PBEsol run on cubic ZrRuCoGa (110) (space group F-43m, no. 216), 4.3 Å film finished: surface energy per unit area = 2.00 J/m^2
PBEsol run on rhombohedral KScSe₂ (11-20) (space group R3m, no. 160), 13.8 Å film finished: surface energy per unit area = 0.53 J/m^2
PBEsol run on monoclinic CdSbO₂Cl (010) (space group P2₁/m, no. 11), 12.0 Å film finished: surface energy per unit area = 0.48 J/m^2
HSE06 run on A15 W (311), 4.4 Å film (remark: doubtful: it includes the strain energy of another functional's geometry) finished: surface energy per unit area = 3.85 J/m^2 [experimental value: W (Im-3m): mean surface energy = 2.8 J/m² (crystal-vapor)]
EAM (force field) run on tetragonal Fe₆Co (110) (space group I4/mmm, no. 139), 7.9 Å film finished: surface energy per unit area = 1.53 J/m^2
LDA run on monoclinic Na₂TlAs (010) (space group P2₁/m, no. 11), 9.1 Å film (remark: doubtful: it includes the strain energy of another functional's geometry) finished: surface energy per unit area = 0.51 J/m^2
r2SCAN+SOC run on tetragonal BaPd₂Ag₄ (100) (space group I4/mmm, no. 139), 7.0 Å film (remark: doubtful: it includes the strain energy of another functional's geometry) finished: surface energy per unit area = 0.82 J/m^2
mBEEF run on orthorhombic CoAsS (010) (space group Pmn2₁, no. 31), 18.1 Å film (remark: doubtful: it includes the strain energy of another functional's geometry) finished: surface energy per unit area = 1.84 J/m^2